Formula & Symmetry & Case & Method & Remark & Result \\
\hline
Fe$_{3}$Sn & Fm$\bar{3}$m, #225 & (110) facet, 4.2 Å thick film & PBEsol & - & surface energy 1.63 J/m² \\
ordered In$_{0.75}$Ga$_{0.25}$N & P$\bar{4}$3m, #215 & - & PET-OMat-S (machine-learned potential) & - & volume 14.9 Å³ per atom \\
CaBe2As2 & P-3m1 & (11-20) surface, 3.9 Å film & HSE06@PBE & - & ionization potential 4.84 eV \\
rhombohedral zinc indium sulfide & R3m, #160 & 2D sheet, layer number N = 1 & PBE+D3(BJ) & doubtful & work function 6.49 eV \\
Cd3SSeTe & No. 8 & (010)-oriented surface, d_slab = 8.7 Å & PBEsol & - & electron affinity 4.16 eV \\
ordered In$_{0.5}$Ga$_{0.5}$S & Pmn2$_{1}$, #31 & (100) facet, 3.8 Å thick film & PBEsol & - & ionization potential 5.69 eV \\
FePtNi$_{2}$ & Pmmm, #47 & (110) facet, 6.3 Å thick film & LDA & doubtful: it includes the strain energy of another functional's geometry & surface energy 2.52 J/m² \\
WGeSi & C2/m & Al substituting for Si, 1 in 12 & PBEsol & - & density of states within about 0.4 eV of the Fermi level 0.202 states/eV per atom \\